## CuTiGe [Cmcm], (100) surface, 5.6 Å film
DFT (PBEsol) results
remark: doubtful: it includes the strain energy of another functional's geometry
specific surface energy: 2.04 J/m2

## WGeSi [Cmcm], (010) surface, 4.0 Å film
MACE-MPA-0 (machine-learned potential) results
remark: doubtful
specific surface energy: 1.64 J/m2

## CuPt-ordered GaAs₀.₅Sb₀.₅(112̄0) surface, film thickness 8.5 Å
revPBE results
remark: doubtful: it includes the strain energy of another functional's geometry
specific surface energy: 0.38 J/m2

## MgAg₃(1 0 0) surface [I4/mmm, tetragonal], film thickness 4.1 Å
PET-OMAD-S (machine-learned potential) results
specific surface energy: 1.12 J/m2

## ThPb(112̄0) surface [R3̄m, rhombohedral], film thickness 5.2 Å
DFT (PBEsol) results
specific surface energy: 1.08 J/m2

## AlInO₃(101̄0) surface [P6₃/mmc, hexagonal], film thickness 8.5 Å
PET-OMAD-S+D3(BJ) (machine-learned potential) results
specific surface energy: 1.44 J/m2

## GaAlNP(112̄0) surface [P3m1, trigonal], film thickness 8.9 Å
SevenNet-0 (machine-learned potential) results
specific surface energy: 0.41 J/m2

## SrHfRu4Si4 [C2/m], (010) surface, 6.2 Å film
DFT (PBEsol) results
specific surface energy: 2.20 J/m2

## ordered Sc₀.₅Al₀.₅N(112̄0) surface [P3m1, trigonal], film thickness 6.7 Å
PET-OMAD-S (machine-learned potential) results
specific surface energy: 1.54 J/m2

## orthorhombic ruthenium diboride(1 0 0) surface, film thickness 7.1 Å
DFT (PBEsol) results
specific surface energy: 2.94 J/m2

## chalcopyrite lithium indium ditelluride(1 1 0) surface, film thickness 4.6 Å
DFT (PBEsol) results
remark: doubtful: it includes the strain energy of another functional's geometry
specific surface energy: 0.24 J/m2

## trirutile cobalt(II) tantalate(0 0 1) surface, film thickness 18.0 Å
DFT (PBEsol) results
specific surface energy: 2.29 J/m2

## marcasite-type iron diselenide(1 0 0) surface [Pnnm, orthorhombic], film thickness 7.1 Å
DFT (LDA) results
remark: doubtful: it includes the strain energy of another functional's geometry
specific surface energy: 1.88 J/m2

## vanadium(IV) oxide(R), (1 0 0) facet, film thickness 6.9 Å
PBE+U results
remark: doubtful: it includes the strain energy of another functional's geometry
specific surface energy: 0.44 J/m2

## silver chromium diselenide(112̄0) surface [R3m, rhombohedral], film thickness 5.6 Å
DFT (PBE) results
specific surface energy: 0.47 J/m2

## ZrCoNiSi2 [I-4m2], (100) surface, 5.6 Å film
DFT (LDA) results
remark: doubtful: it includes the strain energy of another functional's geometry
specific surface energy: 2.81 J/m2

## Heusler LiAg2Sn [Fm-3m], (110) surface, 9.3 Å film
DFT (PBE) results
remark: doubtful: it includes the strain energy of another functional's geometry
specific surface energy: 0.56 J/m2

## Mn₂PtNi(1 1 0) surface [Pmmm, orthorhombic], film thickness 8.3 Å
DFT (LDA) results
remark: doubtful
specific surface energy: 2.49 J/m2

## Sc₂GaAl₃N₆(1 0 0) surface [C2/m, monoclinic], film thickness 13.6 Å
DFT (PBE) results
specific surface energy: 2.32 J/m2

## cadmoselite (cadmium(II) selenide), (101̄0) facet, film thickness 11.4 Å
DFT (PBE) results
specific surface energy: 0.24 J/m2

## vacancy-ordered double perovskite rubidium hexabromostannate(IV), (1 1 1) facet, film thickness 12.3 Å
DFT (r2SCAN) results
specific surface energy: 0.07 J/m2

## beta-SrSi2 [I41/amd], (110) surface, 4.7 Å film
PBE+D3 results
remark: doubtful: it includes the strain energy of another functional's geometry
specific surface energy: 0.80 J/m2

## B2CS [R3m], (11-20) surface, 4.3 Å film
PET-OMAD-S (machine-learned potential) results
specific surface energy: 1.44 J/m2

## Ge5STe4 [Cm], (010) surface, 8.1 Å film
DFT (r2SCAN) results
remark: doubtful: it includes the strain energy of another functional's geometry
specific surface energy: 0.19 J/m2